{"formula": "YbTl", "sg": "Pm-3m", "xc": "r²SCAN", "total DOS at the Fermi energy calculated with SOC [per eV per atom]": 1.44}
{"formula": "GdTe", "sg": "Fm-3m", "xc": "r2SCAN+rVV10", "total DOS at the Fermi energy calculated with SOC [per eV per atom]": 0.62}
{"formula": "NbPt₂Se₃", "sg": "No. 11", "xc": "r2SCAN+rVV10", "total DOS at the Fermi energy calculated with SOC [per eV per atom]": 0.40}
{"formula": "Al₄C₄Hf", "sg": "No. 164", "xc": "r²SCAN", "total DOS at the Fermi energy calculated with SOC [per eV per atom]": 0.12, "atomisation energy per atom including spin-orbit effects [eV atom⁻¹]": 6.06}